compound & space group & case & theory & remark & Pd-105 anisotropic hf coupling b (A$_{parallel}$ = a$_{iso}$ + 2b) [MHz] \\
\hline
beta-Si3N4 & P63/m & Pd on Si's site, charge +1, spin 1/2, about Cs symmetry, nucleus: Pd with 4 N at 1.83 to 1.98 Å, part of the defect and with the most spin & r2SCAN on HSE06 geometries & transition-metal guests' couplings missed their lab check; the orbital term is left out, and may be large & 15.0 \\